ZnAlSbTe (R3m); r2SCAN; ρ 4.88 g/cm^3; formation energy with respect to competing phases 9 meV atom⁻¹; cohesive energy E_c 2.88 eV per atom